Computed values

r2SCAN+rVV10 predicts that Li2MnZnP2 (space group P4/nmm) has a computed E_gap of 0.85 eV.
HSE06 gives ThHfN3 (space group Cmce) a computed E_gap of 0.71 eV.
HSE06 predicts that Ca2PdH4 (space group Imm2, No. 44) has a computed E_gap of 1.20 eV.
r2SCAN+rVV10 predicts that TlCuS (space group P213, No. 198) has a computed E_gap of 1.21 eV.